Simulation summary

compound	space group	case	functional	calculated band gap [eV]
rhombohedral TiHfMn₂O₆	No. 146	+1% biaxial strain in the (0001) plane	DFT-HSE06	2.79